crystal, system, method, remark, BE(C 1s) relative to E_vac of the surface prior to adsorption (single-line experimental calibration) [eV]
a-SiO2 with OH coverage of 4.1 nm⁻², "C atom (in a molecule with no bond to the surface; bonded to 2 H and 2 C) of intact adsorbed Si(nPr)(OMe)3, coverage 0.69 × 10¹⁴ cm⁻²", r2SCAN ΔSCF on r2SCAN+rVV10 geometries, "its lab check passed, but had no case like this; one small patch, and a learned potential made the glass; the surface is metastable, as it has a lower form", 290.07